Crystal, Space group, Functional, Result
Sr4AlGa5, Amm2, DFT (r2SCAN), mass density 4.275 g/cc; average nearest-neighbor distance 2.869 Å; cell parameter a 4.337 Å; b-axis lattice constant 4.827 Å; cell parameter along the c axis 26.94 Å; mean Ga–neighbor distance (2 nearest neighbors) 2.521 Å
V3W2Al, P4/mmm, HISS, computed band gap 0.00 eV